Computed values

Crystal & Symmetry & Case & Method & Remark & Result & observed \\
\hline
In$_3$GaAs$_3$Sb & No. 1 & substitutional Fe impurity at the Ga site, substituted fraction x = 1/4 & r²SCAN & - & a 4.311 angstrom; lattice parameter b 7.483 angstrom; lattice parameter c 7.494 angstrom; mean distance between the dopant and its 4 nearest neighbours 2.522 angstrom; relative change in volume per atom -0.464 % & - \\
Pt-Ni-Cu compound Pt$_2$NiCu$_5$ & No. 47 & - & r²SCAN & - & a 3.657 angstrom; lattice parameter b 3.694 angstrom; lattice parameter c 7.319 angstrom & - \\
magnesium indium oxide MgIn$_2$O$_4$ & No. 74 & substitutional Pb impurity at the In site (6-fold site), substituted fraction x = 1/8 & r²SCAN & - & a 6.295 angstrom; lattice parameter b 6.405 angstrom; lattice parameter c 8.904 angstrom; mean distance between the dopant and its 6 nearest neighbours 2.264 angstrom; relative change in volume per atom 2.285 % & - \\
Na3TeH & Pm-3m & Sb substituting for Te, 1 in 8 & r²SCAN & - & a 4.729 angstrom; mean distance between the dopant and its 12 nearest neighbours 3.358 angstrom; relative change in volume per atom 0.424 % & - \\
hafnium cobalt silicide HfCoSi$_2$ & No. 63 & - & r²SCAN & - & a 3.744 angstrom; lattice parameter b 15.62 angstrom; lattice parameter c 3.889 angstrom; crystallographic density D$_x$ 8.578 g/cc; mean NN distance 2.336 angstrom; shortest interatomic distance 2.124 angstrom & - \\
Co-Cu compound Co$_7$Cu$_3$ & No. 187 & substitutional Ag impurity at the Cu site (site 2 of 2), doped with 16.7% silver & PBEsol & - & a 2.486 angstrom; lattice parameter c 20.50 angstrom; mean distance between the dopant and its 12 nearest neighbours 2.621 angstrom; relative change in volume per atom 2.910 % & - \\
SbFeO$_2$F$_2$ & No. 15 & substitutional Hf impurity at the Sb site, substituted fraction x = 1/6 & r²SCAN & - & a 11.69 angstrom; lattice parameter b 5.027 angstrom; lattice parameter c 5.589 angstrom; mean distance between the dopant and its 4 nearest neighbours 2.064 angstrom; relative change in volume per atom 1.251 % & - \\
fergusonite LuNbO$_4$ & - & substitutional Sc impurity at the Lu site, substituted fraction x = 1/4 & PBEsol & - & a 6.902 angstrom; lattice parameter b 10.71 angstrom; lattice parameter c 5.004 angstrom; mean distance between the dopant and its 8 nearest neighbours 2.243 angstrom; relative change in volume per atom -1.913 % & - \\
Ti-Co-Cu compound Ti$_5$Co$_4$Cu & No. 123 & - & r²SCAN & - & a 3.007 angstrom; lattice parameter c 14.99 angstrom; crystallographic density D$_x$ 6.599 g/cc; mean NN distance 2.594 angstrom; shortest interatomic distance 2.586 angstrom & - \\
Ta-Rh-Cu compound TaRhCu$_4$ & No. 216 & - & r²SCAN & - & a 6.714 angstrom; crystallographic density D$_x$ 11.81 g/cc; mean NN distance 2.506 angstrom; mean separation ⟨d⟩ between tantalum and its 16 closest neighbors 2.815 angstrom & - \\
ilmenite LiNbO$_3$ & - & substitutional Pb impurity at the Nb site, substituted fraction x = 1/8 & r²SCAN & - & a 5.250 angstrom; lattice parameter c 14.25 angstrom; mean distance between the dopant and its 6 nearest neighbours 2.173 angstrom; relative change in volume per atom 1.752 % & - \\
yttrium nickel titanium germanide Y$_2$Ni$_3$TiGe$_4$ & No. 21 & substitutional Si impurity at the Ge site (site 1 of 3), substituted fraction x = 1/12 & r²SCAN & - & a 5.663 angstrom; lattice parameter b 5.668 angstrom; lattice parameter c 10.29 angstrom; mean distance between the dopant and its 4 nearest neighbours 2.306 angstrom; relative change in volume per atom -0.604 % & - \\
thoreaulite (Ta$_2$SnO$_6$) & - & substitutional Fe impurity at the Sn site, substituted fraction x = 1/4 & HSE06 & - & a 17.37 angstrom; lattice parameter b 4.844 angstrom; lattice parameter c 5.582 angstrom; mean distance between the dopant and its 4 nearest neighbours 2.015 angstrom; relative change in volume per atom 0.219 % & - \\
Mg-Y-Cu compound MgYCu & No. 189 & substitutional Lu impurity at the Y site, doped with 16.7% lutetium & r²SCAN & - & a 7.443 angstrom; lattice parameter c 3.955 angstrom; mean distance between the dopant and its 11 nearest neighbours 3.141 angstrom; relative change in volume per atom -1.013 % & - \\
Ca2Pt4Zn3Sn & P-4m2 & In substituting for Zn (5-fold site), 1 in 12 & r²SCAN & - & a 4.242 angstrom; lattice parameter c 10.87 angstrom; mean distance between the dopant and its 5 nearest neighbours 2.641 angstrom; relative change in volume per atom 1.365 % & - \\
D011 NiAl$_3$ & - & - & PBEsol & - & a 6.550 angstrom; lattice parameter b 7.315 angstrom; lattice parameter c 4.796 angstrom & a = 6.61 Å (ε, oP16, on the paper's own axes) \\
MgCu4Bi & F-43m & Cd substituting for Bi, 1 in 4 & r²SCAN & - & a 7.098 angstrom; mean distance between the dopant and its 16 nearest neighbours 2.913 angstrom; relative change in volume per atom -2.572 % & - \\
tantalum tungsten molybdenum selenide Ta$_2$WMoSe$_8$ & No. 1 & substitutional As impurity at the Se site (site 7 of 8), substituted fraction x = 1/16 & r2SCAN+rVV10 & - & a 3.387 angstrom; lattice parameter b 5.855 angstrom; lattice parameter c 13.37 angstrom; mean distance between the dopant and its 3 nearest neighbours 2.544 angstrom; relative change in volume per atom -0.101 % & - \\
manganese iron gallium carbide Mn$_2$Fe$_4$Ga$_2$C & No. 123 & - & r²SCAN & - & a 4.004 angstrom; lattice parameter c 6.766 angstrom & - \\
4H-ZnS & P63mc & Zr substituting for Zn (site 2 of 2), 1 in 16 & r²SCAN & - & a 3.838 angstrom; lattice parameter c 12.58 angstrom; mean distance between the dopant and its 4 nearest neighbours 2.512 angstrom; relative change in volume per atom 2.456 % & - \\
YTiNO$_2$ & No. 24 & substitutional S impurity at the N site, substituted fraction x = 1/8 & r²SCAN & - & a 5.525 angstrom; lattice parameter b 5.597 angstrom; lattice parameter c 7.669 angstrom; mean distance between the dopant and its 2 nearest neighbours 2.286 angstrom; relative change in volume per atom 3.246 % & - \\
gold antimonide Au$_3$Sb$_2$ & - & (0001) film, approximately 8 Å thick & PBEsol & - & a 3.860 angstrom; mean NN distance 2.744 angstrom; out-of-plane distance between the outermost atoms 6.637 angstrom & - \\
AgBiSF2 & Cmcm & P substituting for S, 1 in 6 & r²SCAN & - & a 3.852 angstrom; lattice parameter b 13.99 angstrom; lattice parameter c 7.295 angstrom; mean distance between the dopant and its 2 nearest neighbours 2.357 angstrom; relative change in volume per atom -0.306 % & - \\
Al2B5N7 & C2 & P substituting for N (site 1 of 4), 14.3% P & HSE06 & - & a 8.883 angstrom; lattice parameter b 3.985 angstrom; lattice parameter c 6.205 angstrom; mean distance between the dopant and its 4 nearest neighbours 1.887 angstrom; relative change in volume per atom 11.09 % & - \\
NpCuPO & No. 129 & substitutional Lu impurity at the Np site, substituted fraction x = 1/8 & PBEsol & - & a 3.717 angstrom; lattice parameter c 8.040 angstrom; mean distance between the dopant and its 4 nearest neighbours 2.244 angstrom; relative change in volume per atom -0.313 % & - \\
inverse perovskite Sm$_3$InN & - & substitutional P impurity at the N site, substituted fraction x = 1/8 & PBEsol & - & a 4.977 angstrom; mean distance between the dopant and its 6 nearest neighbours 2.676 angstrom; relative change in volume per atom 4.027 % & - \\
MnP-type PdSi & Pnma & As substituting for Pd, 1 in 16 & r²SCAN & - & a 5.546 angstrom; lattice parameter b 3.501 angstrom; lattice parameter c 6.217 angstrom; mean distance between the dopant and its 10 nearest neighbours 2.819 angstrom; relative change in volume per atom 2.249 % & - \\
A15 Cr$_3$Rh & No. 223 & substitutional vanadium impurity at the Cr site, substituted fraction x = 1/24 & PBEsol & - & a 4.580 angstrom; mean distance between the dopant and its 14 nearest neighbours 2.675 angstrom; relative change in volume per atom 0.441 % & - \\
cesium manganese selenide Cs$_2$Mn$_3$Se$_4$ & No. 72 & substitutional Fe impurity at the Mn site (site 1 of 2), substituted fraction x = 1/12 & r²SCAN & not the ground state & a 6.285 angstrom; lattice parameter b 12.04 angstrom; lattice parameter c 14.68 angstrom; mean distance between the dopant and its 4 nearest neighbours 2.507 angstrom; relative change in volume per atom -0.668 % & - \\
Zr-Ni compound ZrNi$_{12}$ & No. 12 & substitutional Cu impurity at the Ni site (12-fold site), substituted fraction x = 1/24 & r²SCAN & - & a 9.275 angstrom; lattice parameter b 8.021 angstrom; lattice parameter c 4.634 angstrom; mean distance between the dopant and its 12 nearest neighbours 2.542 angstrom; relative change in volume per atom 0.338 % & - \\
A15 V$_3$Ir & - & substitutional Pt impurity at the Ir site, doped with 25% platinum & r²SCAN & - & a 4.763 angstrom; mean distance between the dopant and its 12 nearest neighbours 2.678 angstrom; relative change in volume per atom 0.426 % & - \\
Pt-Bi compound PtBi$_2$ & No. 164 & substitutional Sb impurity at the Bi site, doped with 8.33% antimony & r²SCAN & - & a 4.100 angstrom; lattice parameter c 5.576 angstrom; mean distance between the dopant and its 3 nearest neighbours 2.662 angstrom; relative change in volume per atom -1.503 % & - \\